formula & space group & system & method & remark & result \\
\hline
SiC & P63mc & N on C's site at the Si core of the Frank partial of vacancy type, 4H polytype, Burgers vector 1/4[0001], line along ⟨11-20⟩, fault plane (0001), lowest core structure found, one defect per 12.3 Å of line & HSE06 on r²SCAN geometries & the same calculation in r2SCAN missed its lab check in Si & segregation energy to the dislocation with E$_F$ at VBM + 0.59 eV, sign chosen so that positive means attraction 0.39 eV; segregation energy to the dislocation with E$_F$ at VBM + 2.27 eV, sign chosen so that positive means attraction 0.86 eV \\
Te-doped GaSb (F-43m, 5.5×10²⁰ cm⁻³, 3.12% of Sb sites substituted) & - & ordered neutral dopants, r2SCAN+rVV10 lattice parameters of the pristine host, spin-orbit coupling neglected & r²SCAN & not checked against measurements & energy shift on doping of the lowest component of the split conduction band minimum -0.101 eV; CB-edge spectral weight in the lowest split level 83 %; E(2nd-lowest split CBM level, doped) − E$_{CBM}$(undoped) 0.084 eV; spectral weight of the second-lowest sublevel of the split CBM 16 % \\
amorphous In-Ga-Zn-O (In:Ga:Zn = 1:4:1) & - & Ga atom (bonded to 4 O; 3.77 Å from the defect) at an O vacancy (charge 0; the missing O was bonded to 1 Ga and 2 Zn; nearest metals Zn at 1.5 Å, Ga at 1.7 Å, Zn at 1.9 Å, Ga at 3.2 Å and In at 3.6 Å) & HSE06 on r²SCAN geometries & such values missed their lab check; a learned potential made the glass; includes a lasting rearrangement of the glass; the sign means little, as η is near 1 & ⁷¹Ga quadrupolar coupling constant C_Q -25.3 MHz \\
Ru substitutionals on Si sites at the (101) TB in C54 TiSi$_2$ & - & 1.24 nm⁻² solute, setting a < b < c & r²SCAN & - & minimum Ru-Si internuclear distance 2.29 Å; minimum Ru-Ti internuclear distance 2.66 Å; Bader charge of the Ru solute -1.42 e; change in grain boundary normal expansion with respect to the clean boundary 0.03 Å \\
uncovered (111) face of CoSi$_2$ with a terminal silicon–cobalt–silicon trilayer & - & C atom (bonded to 3 H and Al) of intact adsorbed AlMeCl2, 0.91 nm⁻² coverage & PBEsol ΔSCF on r²SCAN+rVV10 geometries & its lab check passed, but had no case like this; at best metastable, as a reacted form is lower & C 1s binding energy (referenced to the Fermi level, calibrated to one measured line) 283.21 eV \\
reaction Ru(tmm)(CO)3* → Ru(CH2C(CH)CH2)(CO)3* + H* on Ru(0001) precovered with 7.5 CO per nm² & - & 1.59 nm² cell, tmm: trimethylenemethane & RPBE//rev-vdW-DF2 & - & transition-state energy relative to the gas-phase reactant 1.89 eV; transition-state energy relative to that on the clean surface, both referenced to the gas phase 2.37 eV \\
clean Pt(111) & - & ordered monolayer of the phosphonic acid C12H27O3P (R-PO(OH)2 → RPO3H* + ½ H2, R = dodecyl), coverage 4.28 molecules nm⁻², 2 per surface cell & optB88-vdW on rev-vdW-DF2 geometries & this kind of calculation missed its lab check; such changes were mostly too negative; noisy by about 0.05 eV & work-function modification Δϕ due to the coating -2.14 eV \\
CH3CH2CH2CH adsorbed on Al/Cu-terminated η2-CuAl(001) (axes b < c < a) & - & - & rev-vdW-DF2 & - & shortest C–Al bond length between adsorbate and surface 2.05 Å; longest C–C bond in the adsorbed species 1.53 Å \\
α-alumina & - & defect pair of substitutional Zn on the Al site and substitutional Zn on the Al site, charge +1, spin 3/2, about C1 symmetry, nucleus: O with 3 Al at 1.85 to 1.97 Å and 1 Zn at 2.07 Å, 2.69 Å from the atom with the most spin & PBEsol on HSE06 geometries & the ground state is unsure & Fermi contact hyperfine coupling a$_{iso}$ of ¹⁷O -5.25 MHz; ¹⁷O anisotropic HFCC A$_{aniso}$ (A∥ = A$_{iso}$ + 2A_aniso) -9.25 MHz; C$_Q$(¹⁷O) -3.08 MHz; site spin magnetisation (Voronoi-cell integration) 0.180 electrons \\
amorphous Ti$_{37}$Al$_{27}$C$_{36}$ with one added Y atom & - & relaxed from the largest voids, site-averaged & r²SCAN & not checked against measurements; a learned potential made the glass & solution energy with respect to elemental bulk Y -0.10 eV \\
wurtzite zinc oxide & - & defect pair of substitutional N on the O site and substitutional Ag on the Zn site, lowest-energy configuration for each charge state & r²SCAN & its two charges lie on unlike sites or axes; one charge would lose its carrier to a band; not checked against measurements & transition level (2+/0) above E$_v$ -0.18 eV; linear pressure coefficient of ε(+2/0) − E$_{VBM}$ -49 meV/GPa; pressure derivative of the (+2/0) level depth below the conduction-band minimum 60 meV/GPa \\
reaction Al(CH3CH(CH2)CH3)2(iPr-amd)* → Al(CH3CH(CH2)CH3)(iPr-amd)* + CH3CH(CH2)CH3* on Al/Cu-terminated θ-CuAl2(101) & - & iPr-amd: N,N'-diisopropylacetamidinate & rev-vdW-DF2 & - & Al–C distance in the transition state, breaking bond 2.26 Å; ν$_{imag}$ of the transition state (magnitude, slab frozen) 412 cm^-1; transition-state net Bader charge of the adsorbate -0.38 e; ZPE(TS) − ZPE(reactant state) -0.01 eV \\
gas-phase abstraction reaction of B(CH$_3$)$_3$ with CF$_3$ to give B(CH$_2$)(CH$_3$)$_2$ and CHF$_3$ & - & - & ωB97X-D3(BJ) & - & newly formed C–H bond distance in product 2 1.10 Å; Mayer bond order of the new C-H bond in the second product 0.99; Hirshfeld (stockholder) charge on the second product's C atom 0.21 e \\
initially bare GaAs(110), after adsorbing 13.3 O per nm² & - & removal of one surface atom as AsO(g), 1.35 nm² cell & r²SCAN+rVV10 & not checked against measurements; a rebuilt layer, which a real surface needn't reach; an upper bound & E$_{rem}$, lowest value among the sites found, any ligands sourced from the surface 4.93 eV \\
In-Zn-O in the amorphous phase (In:Zn at. ratio 2:1) & - & In atom (neighbours O at 2.12, 2.13, 2.15 and 2.18 Å; H at 1.79 Å; nearest metal Zn at 3.09 Å; 1.79 Å from the defect) at an O vacancy holding one H (charge +1; as H on metal; the missing O was bonded to 2 In and 1 Zn; nearest metals Zn at 1.8 Å, In at 2.1 Å, In at 2.6 Å, In at 3.7 Å and Zn at 3.8 Å) & HSE06 on r²SCAN geometries & such values missed their lab check, which had only other elements; a learned potential made the glass; includes a lasting rearrangement of the glass & indium-115 quadrupolar coupling C_Q 226 MHz; electric-field-gradient (EFG) asymmetry η 0.85 \\
aqueous ionization of [Ru(C$_2$HO$_4$)(H$_2$O)$_5$]⁺ to [Ru(C$_2$O$_4$)(H$_2$O)$_4$] and H⁺ accompanied by H$_2$O loss & - & ligand, in any protonation state: oxalate & ωB97M-V/SMD//B3LYP-D4 with no outer waters and a literature proton hydration energy & this method missed its lab check; the method's mean absolute error on like measurements is 4.1 log units & pK_a at 25 °C -3.0; ΔG°_rxn(25 °C) -17.0 kJ/mol \\